HSE run on Ag4 Al5 (I4/mmm) finished: calculated band gap Eg = 0.00 eV
HSE run on Sr2GeO4 (strontium orthogermanate) (Fddd), (010)-oriented surface, 13.0 Å film finished: calculated band gap Eg = 4.15 eV